First-principles data

| crystal | space group | case | theory | remark | result | observed |
|---|---|---|---|---|---|---|
| Na2TaNbS6 | R3 | - | PBE | - | formation energy -0.9 eV per atom | - |
| Hf2ZrSi3N8 | P1 | - | PBE | doubtful: it includes the strain energy of another functional's geometry | energy of mixing from Zr3Si3N8 and Hf3Si3N8 in the R3 structure -0.106 meV/atom | - |
| KAgTe | P4/nmm | (100) surface, 7.1 Å film | PBE+D3(BJ) | - | electron affinity 2.5 eV | - |
| PbSi2Ge3 | P3m1 | neutral Ge_i defect, 24-atom cell, from the pure elements | AM05 | doubtful: it includes the strain energy of another functional's geometry | formation energy 0.8 eV | - |
| paraelectric antimony sulfoiodide | - | - | HSE06@PBE | - | theoretical widest gap near the Fermi level 2.305 eV; theoretical gap between filled and empty levels 2.305 eV | optical gap 1.95 eV (paraelectric, 300 K, optical absorption edge) |
| HfWC(11-20) | P3m1 | 4.6 Å film | PBEsol | - | surface energy 3.1 J/m² | - |
| YAl2N3 | P-3m1 | neutral Al_Y defect, 24-atom cell, from the pure elements | PET-OMat-S (machine-learned potential) | - | formation energy 0.7 eV | - |
| PdNiGaAs(010) | Pmn2_1 | 16.9 Å film | r2SCAN+rVV10 | - | density of states within about 0.2 eV of the Fermi level 0.425 states/eV per atom | - |
| SnSi5C4Ge2 | P3m1 | Ga_Si defect (site 3 of 5), 20% Ga | LDA | - | density of states within about 0.4 eV of the Fermi level 0.114 states/eV per atom | - |
| CdCl2 | R-3m | sheet, 2 layers | PBE+D3(BJ) | - | ionization potential 8.0 eV | - |
| Zn2CdHg3Te6(010) | Cm | 6.7 Å film | SevenNet-l3i5 (machine-learned potential) | - | surface energy 0.1 J/m² | - |
| CoFe | - | thin film exposing the (100) face, about 8 Å thick | LDA | - | density of states within about 0.2 eV of the Fermi level 1.162 states/eV per atom; largest spin moment on one atom 3.016 μB | - |